Calculated properties

Calculations on neutral V_{Ba} in tetragonal BaPt2Al2 (P4/nmm, tetragonal) (30-atom cell, μ_i = μ_i(pure element)) with r2SCAN yield a formation energy E_f of 3.03 eV.
With r2SCAN, we obtain for Sc_{Hf} (15-fold site) in hexagonal Hf5Si3 (P63/mcm, hexagonal) (x_Sc = 3.33%) an a-axis lattice constant of 7.863 Å, a unit-cell edge length c of 5.491 Å, an average bond length at the dopant site (15 nearest neighbors) of 3.190 Å and a relative variation of the volume per atom of 0.238 %.
With PBEsol, we obtain for neutral V_{Cr} in orthorhombic MnCr2TeO8 (Cmmm, orthorhombic) (calculated in a cell of 24 atoms) (remark: not the ground state) an electronic density of states near the Fermi level (within about 0.4 eV) of 0.385 states/eV per atom, a spin polarization near the Fermi level of 31.83 %, a total spin moment m_s of the cell of 10.04 Bohr magnetons and a maximum site-projected spin moment of 2.245 Bohr magnetons.
Calculations on Cl_{S} (site 1 of 3) in hexagonal La3NiInS7 (P63, hexagonal) (1-in-14 replacement) with HSE06 (remark: not the ground state) yield a calculated energy gap between occupied and unoccupied states of 1.199 eV, a total spin moment m_s of the cell of 3 Bohr magnetons and a maximum site-projected spin moment of 1.515 Bohr magnetons.
With PBEsol, we obtain for Cu5GaAl2 (I4/mmm) an E_f of -0.17 eV/atom.
Calculations on In_{Al} (next to 6 Al and 6 Cu) in rhombohedral NiCu2Al2 (R3m, rhombohedral) (1-in-14 replacement) with r2SCAN+rVV10 yield an electronic density of states near the Fermi level (within about 0.4 eV) of 0.475 states/eV per atom.
Calculations on Sc_{Sr} in cubic perovskite SrFeO3 (1-in-7 replacement) with PBEsol yield an electronic density of states near the Fermi level (within about 0.4 eV) of 0.291 states/eV per atom, a spin polarization near the Fermi level of -41.51 %, a total spin moment m_s of the cell of 22.72 Bohr magnetons and a maximum site-projected spin moment of 2.630 Bohr magnetons.
With PET-OMat-S (machine-learned potential), we obtain for Si_{As} in orthorhombic Sr5BiAs2 (Fmmm, orthorhombic) (1-in-8 replacement) a substitutional energy of 2.09 eV.